First-principles data

Within r²SCAN with spin-orbit coupling, orthorhombic KAlSb4 (Pnma) (temperature: 300, doping: 20) is found to have an inertial (conductivity) effective mass at room temperature with 10²⁰ electrons/cm³ of 0.24 m0, a maximum n-type power factor at room temperature (τ = 10 fs) of 4.4 μW/(cm K²), a maximum n-type power factor along the best axis at room temperature (τ = 10 fs) of 8.8 μW/(cm K²), a p-type conductivity mass at room temperature and a doping level of 10²⁰ cm⁻³ of 0.45 m0, a maximum p-type power factor at room temperature (τ = 10 fs) of 3.3 μW/(cm K²) and a maximum p-type power factor along the best axis at room temperature (τ = 10 fs) of 6.4 μW/(cm K²).
InSbSi2Te6 (R3) (temperature: 300, doping: 20) was studied in r²SCAN with spin-orbit coupling, where its inertial (conductivity) effective mass at room temperature with 10²⁰ electrons/cm³ equals 0.41 m0, its maximum n-type power factor at room temperature (τ = 10 fs) equals 13.5 μW/(cm K²), its maximum n-type power factor along the best axis at room temperature (τ = 10 fs) equals 19.5 μW/(cm K²), its p-type conductivity mass at room temperature and a doping level of 10²⁰ cm⁻³ equals 0.95 m0, its maximum p-type power factor at room temperature (τ = 10 fs) equals 21.2 μW/(cm K²) and its maximum p-type power factor along the best axis at room temperature (τ = 10 fs) equals 24.6 μW/(cm K²).
orthorhombic ScInTe3 (Cmc21) (temperature: 300, doping: 20) was studied in r²SCAN with spin-orbit coupling, where its inertial (conductivity) effective mass at room temperature with 10²⁰ electrons/cm³ equals 0.56 m0, its maximum n-type power factor at room temperature (τ = 10 fs) equals 12.8 μW/(cm K²), its maximum n-type power factor along the best axis at room temperature (τ = 10 fs) equals 30.2 μW/(cm K²), its p-type conductivity mass at room temperature and a doping level of 10²⁰ cm⁻³ equals 0.56 m0, its maximum p-type power factor at room temperature (τ = 10 fs) equals 2.4 μW/(cm K²) and its maximum p-type power factor along the best axis at room temperature (τ = 10 fs) equals 3.8 μW/(cm K²).
chalcopyrite CuGaTe2 (I-42d) (temperature: 300, doping: 20) was studied in r²SCAN with spin-orbit coupling, where its inertial (conductivity) effective mass at room temperature with 10²⁰ electrons/cm³ equals 0.27 m0, its maximum n-type power factor at room temperature (τ = 10 fs) equals 6.8 μW/(cm K²), its maximum n-type power factor along the best axis at room temperature (τ = 10 fs) equals 7.6 μW/(cm K²), its p-type conductivity mass at room temperature and a doping level of 10²⁰ cm⁻³ equals 0.48 m0, its maximum p-type power factor at room temperature (τ = 10 fs) equals 5.0 μW/(cm K²) and its maximum p-type power factor along the best axis at room temperature (τ = 10 fs) equals 5.0 μW/(cm K²).
Within r²SCAN with spin-orbit coupling, sulvanite-type Cu3VTe4 (P-43m) (temperature: 300, doping: 20) is found to have an inertial (conductivity) effective mass at room temperature with 10²⁰ electrons/cm³ of 2.53 m0, a maximum n-type power factor at room temperature (τ = 10 fs) of 26.5 μW/(cm K²), a maximum n-type power factor along the best axis at room temperature (τ = 10 fs) of 26.5 μW/(cm K²), a p-type conductivity mass at room temperature and a doping level of 10²⁰ cm⁻³ of 0.57 m0, a maximum p-type power factor at room temperature (τ = 10 fs) of 6.5 μW/(cm K²) and a maximum p-type power factor along the best axis at room temperature (τ = 10 fs) of 6.5 μW/(cm K²).
Within r²SCAN with spin-orbit coupling, orthorhombic SrCaGe (Pnma) (temperature: 300, doping: 20) is found to have an inertial (conductivity) effective mass at room temperature with 10²⁰ electrons/cm³ of 0.36 m0, a maximum n-type power factor at room temperature (τ = 10 fs) of 3.2 μW/(cm K²), a maximum n-type power factor along the best axis at room temperature (τ = 10 fs) of 6.7 μW/(cm K²), a p-type conductivity mass at room temperature and a doping level of 10²⁰ cm⁻³ of 0.83 m0, a maximum p-type power factor at room temperature (τ = 10 fs) of 11.8 μW/(cm K²) and a maximum p-type power factor along the best axis at room temperature (τ = 10 fs) of 19.5 μW/(cm K²).